{"compound": "aqueous-phase HCl attack that cleaves the Ge–O bond of the Ge-silicate model cluster GeF3-OSi(OH)3", "system": "microsolvated by 3 additional H2O, c(preassociated etchant) = 1 mol/L, associative path", "method": "ωB97M-V/SMD//B3LYP-D4", "remark": "this method missed its lab check", "reactant-complex free energy at 25 °C, referenced to the free reactants [kJ mol⁻¹]": 15.4, "Gibbs energy change from the separated reactants to the first intermediate (adduct) at 25 °C [kJ mol⁻¹]": -36.2, "ΔG‡(TS2) with respect to the separated reactants for Ge–O bond formation at 25 °C [kJ mol⁻¹]": -19.4, "Gibbs free energy change from the separated reactants to the second intermediate, an adduct, at 25 °C [kJ mol⁻¹]": -33.8, "relative free energy ΔG of the adduct INT3 at 25 °C with the separated reactants as reference [kJ mol⁻¹]": -41.2, "Gibbs free energy of the fourth intermediate (adduct) relative to the separated reactants at 25 °C [kJ mol⁻¹]": -21.2}
{"compound": "OH-terminated α-cristobalite SiO2(101) with 4.9 single Si-OH groups per nm²", "system": "band of the bend of CH bonded to two C and Ru (mixed with the C-C stretch of CH bonded to two C and Ru; the 3rd highest in wavenumber of 6 such; 2 modes per cell) at the reacting site after the step O-H* + RuCpEt(CO)2 → O-Ru(C5H5)(CO)2* + C2H6, slab model with a cell area of 1.6 nm²", "method": "rev-vdW-DF2", "remark": "such values missed their lab check in r2SCAN+rVV10; the product may have lower forms", "intensity-weighted mean harmonic frequency [cm^-1]": 1051}
{"compound": "Ti-doped InP (F-43m, 6.1×10²⁰ cm⁻³, 3.12% of In sites substituted)", "system": "neutral-dopant supercell, cell held at the pristine r2SCAN+rVV10 lattice, point symmetry -42m at the site, spin-orbit coupling omitted", "method": "LAK on r2SCAN geometries", "remark": "not checked against measurements; another form is close in energy, and other methods may prefer it", "computed mean position of the second-lowest majority-spin-channel impurity band within the gap with respect to the valence-band top [eV]": 1.52, "computed bottom of the second-lowest majority-spin impurity band in the gap above the valence band edge [eV]": 1.48, "computed upper edge of the second-lowest majority-spin in-gap impurity band relative to the VBM [eV]": 1.56, "filling fraction of the second-lowest in-gap impurity band in the majority-spin channel [%]": 0.0, "Ti character of the second-lowest majority-spin impurity band in the band gap [%]": 78, "contribution of the neighbors of Ti to the second-lowest majority-spin impurity band in the gap [%]": 4}
{"compound": "Al2Cu", "space_group": "I4/mcm", "system": "Re diffusing by the vacancy mechanism, substitutional on the Al site, paired with V_Al", "method": "PBEsol on r2SCAN geometries", "remark": "not checked against measurements; activation energies built on it missed their lab check", "migration barrier within the (110) plane [eV]": 1.24, "upper-bound activation energy for migration in three dimensions [eV]": 1.42, "highest saddle-point energy for solute jumps, relative to the most stable solute–vacancy pair [eV]": 1.24}
{"compound": "Mg-Ta co-doped m-Hf0.5Zr0.5O2 (P21/c), 3.12 cat% Mg and 6.25 cat% Ta", "system": "stress-free, Zr15Hf14Ta2MgO64 SQS supercell, one configuration", "method": "r2SCAN+rVV10", "remark": "not checked against measurements", "energy relative to the polar orthorhombic Pca2_1 phase [meV per formula unit]": -38.2}
{"compound": "Al3Cu2", "space_group": "P-3m1", "system": "off-center O_Cu", "method": "RPBE", "remark": "not checked against measurements; a lower pair with a displaced host atom isn't counted", "ΔE_f relative to the most stable O site (Cu-rich limit set by E_f = 0 for a native defect) [eV]": 0.04}
{"compound": "glassy InGaZnO4", "system": "one Ar atom", "method": "r2SCAN on r2SCAN+rVV10 geometries", "remark": "not checked against measurements; a learned potential made the glass; in some cells the gas only turns or shifts at the saddle, or the barrier is only a lower bound for its path, or a lower path may be missing, or the top is approximate, as no saddle converged, or one of the path's saddles is unconfirmed, so the barrier may be too low", "median permeation barrier over 5 cells (highest point on the lowest-barrier path through the glass, relative to the free gas) [eV]": 4.44, "activation energy for diffusion, from the most stable site to the top of the easiest path through the glass (median of 5 cells) [eV]": 2.77}
{"compound": "bare Al(111)", "system": "band of the Mo-O stretch of O bonded to Al and Mo (one mode per cell) at the reacting site after the step MoO2Cl2 → MoOCl2* + O*, 1.1 nm² cell", "method": "r2SCAN+rVV10", "remark": "such values missed their lab check in r2SCAN+rVV10; the product may have lower forms", "harmonic frequency [cm^-1]": 700}
{"compound": "H_i close to the Ge(001)–Al2O3 boundary", "system": "0.5 Å into the amorphous Al2O3 from interface 2, the lower (001) face of Ge against Al2O3, bonded to 1 O at charge +1, bonded to 1 O at charge -1", "method": "HSE06 hybrid DFT", "remark": "one site in one model; one charge is only metastable; this method missed its lab check; includes rebonding", "1D configuration coordinate offset ΔQ, charge states +1/0 [amu^½ Å]": 14.0}
{"compound": "interstitial O near the interface of amorphous HfO2 on amorphous Al2O3", "system": "5.8 Å into the amorphous HfO2 from interface 1, bonded to 3 Hf + 1 O at charge +2, bonded to 4 Hf at charge -2", "method": "r2SCAN meta-GGA", "remark": "one site in one model; a metastable level in HSE06; the glass itself may hold the carrier; the same calculation in HSE06 missed its lab check", "+2/+1 CTL referenced to the VBM of amorphous HfO2 [eV]": 0.31, "+1/0 CTL referenced to the VBM of amorphous HfO2 [eV]": 0.19}
{"compound": "a free-standing (101) film of 8 cation layers cut from polar orthorhombic (Pca21) HfO2", "system": "polar axis c, at -1.5% biaxial strain, bare", "method": "one-shot HSE06 on r2SCAN+rVV10 orbitals and geometries", "remark": "not checked against measurements; it may have no barrier to the lower form; only metastable; the k-mesh can miss a band edge", "ionization energy (IE) of the surface toward which the polarization points [eV]": 4.71, "ionization potential of the negatively polarized surface [eV]": 7.58, "P+ surface electron affinity [eV]": 1.40, "EA of the negatively polarized surface [eV]": 4.27, "computed band gap (counting any surface states) [eV]": 3.31}
{"compound": "W(001)/o-Hf0.5Zr0.5O2/W(001) capacitor", "system": "O atom (bonded to 1 Hf at 2.06 Å, 2 Zr at 2.20 to 2.21 Å and 1 La at 2.59 Å; bonded to the added La; 3.7 Å into the orthorhombic Hf0.5Zr0.5O2 from the electrode's outer plane that the polarization points towards) at La on Hf's site (2.4 Å into the orthorhombic Hf0.5Zr0.5O2 from the electrode's outer plane that the polarization points towards) in a stack", "method": "PBEsol ΔSCF on r2SCAN geometries", "remark": "atoms' shifts narrowly missed their lab check; one small model of the interface; the shift's zero is unsure by a few tenths of an eV", "O 1s core-level binding-energy shift relative to the mean line 3 to 5.5 Å from the metal in the defect-free orthorhombic Hf0.5Zr0.5O2 [eV]": -0.10, "initial-state part of the O 1s shift (relative to the mean line 3 to 5.5 Å from the metal in the orthorhombic Hf0.5Zr0.5O2 without the defect) [eV]": 0.02, "final-state (screening) part of the O 1s shift (relative to the mean line 3 to 5.5 Å from the metal in the orthorhombic Hf0.5Zr0.5O2 without the defect) [eV]": -0.12}